Calculated properties

- monoclinic ZrO2 [No. 14], C–vacancy defect pair (C_O–V_O), charge -1, spin 1/2, on the O site with 4 Zr at a mean 2.21 Å and the O site with 3 Zr at a mean 2.09 Å, about C1 symmetry, nucleus: Zr with 6 O at 2.04 to 2.28 Å, with the most spin: HSE (remark: hardly checked against measurements for such a metal; the orbital term is left out, and may be large; the isotropic part lacks core polarization) axial ⁹¹Zr hyperfine coupling b (A∥ = a + 2b) -15.4 MHz
- HfZrO4 [Pc], Ge on Hf's site, polar orthorhombic phase, Hf and Zr in alternate (001) planes, charge -1, spin 1/2, about C1 symmetry, nucleus: Zr with 7 O at 2.06 to 2.29 Å, 3.45 Å from the atom with the most spin: r2SCAN on HSE06 geometries (remark: this charge is never the stable one; the isotropic part lacks core polarization; in a test radical the isotropic part was over 25% off the all-electron value) axial ⁹¹Zr hyperfine coupling b (A∥ = a + 2b) -0.70 MHz